Formula; Space group; System; Theory; Result
TaW2Mo; Immm; -; HISS; computed band gap 0.00 eV
CdHgZn2Te4; #8; uniaxial strain ε = +1% along [100]; HSE06; lowest optical phonon at the zone centre (negative if imaginary) 28.48 cm⁻¹